Q: What does rev-vdW-DF2 give for CHOH adsorbed on Rh(211) precovered with 2.8 CH2CHCH2 per nm² (1.07 nm² cell)?
A: The d_min(C–Rh), adsorbate C to surface Rh is 2.04 angstrom, the C-H bond length of the adsorbed species is 1.11 angstrom, the C-O bond length of the adsorbed species is 1.36 angstrom and the O-H bond length of the adsorbed species is 1.00 angstrom.